Simulation summary

| Formula | Space group | Case | Method | Remark | Result |
|---|---|---|---|---|---|
| wurtzite GaN | P63mc | Ge on N's site, charge 0, spin 1/2, about C1 symmetry, nucleus: Ga with 4 N at 1.92 to 1.95 Å, 5.01 Å from the atom with the most spin | PBEsol on HSE06 geometries | - | ⁶⁹Ga quadrupole coupling constant -7.16 MHz; Voronoi spin population of the atom 0.007 electrons |
| InGaZnO4 (indium gallium zinc oxide) | P2/m | Ag_Ga, Ga and Zn ordered in rows, charge -1, spin 1/2, about Cs symmetry, nucleus: Ga with 5 O at 1.90 to 1.97 Å, 3.08 Å from the atom with the most spin | PBEsol on HSE06 geometries | - | ⁶⁹Ga quadrupole coupling constant -11.3 MHz; Voronoi spin population of the atom -0.001 electrons |
| monoclinic Ga2O3 | - | C_O, charge +3, spin 1/2, on the O site with 3 Ga at a mean 1.91 Å, about C1 symmetry, nucleus: Ga with 5 O at 1.90 to 2.01 Å, 3.41 Å from the atom with the most spin | DFT-HSE06 | this charge is never the stable one | ⁶⁹Ga quadrupole coupling constant 31.1 MHz; asymmetry parameter η 0.16; Voronoi spin population of the atom 0.005 electrons; spin-up minus spin-down s occupation in the atom's PAW sphere 0.001 electrons; Np↑ − Np↓ in the atom's PAW sphere 0.002 electrons; Nd↑ − Nd↓ in the atom's PAW sphere 0.001 electrons |